At the GGA-PBEsol level, a (100)-oriented surface of ZnPt<sub>2</sub>Sc in I-4m2 (3.8 Å thick) shows a surface energy γ of 1.5 J m-2.
According to GGA-PBEsol, a (10-10)-oriented surface of W<sub>2</sub>Nb in P-3m1 (11.7 Å thick) has a surface energy γ of 3.6 J m-2.